First-principles data

hydroxylated α-Al2O3(0001), with 5.1 terminal OH and 5.1 bridging OH per nm², surface Al atom (bonded to 4 O, and to O of the adsorbate; 1.6 Å below the adsorbate-free surface's top heavy atom) beside intact adsorbed EtOH, coverage 0.73 per nm²
functional: HSE06 ΔSCF on r²SCAN+rVV10 geometries
remark: its calibration, in a metal, may not carry over; a bond of the surface opens
core-level Al 2p3/2 binding energy (from the vacuum level of the adsorbate-free surface, calibrated to one measured line): 80.56 eV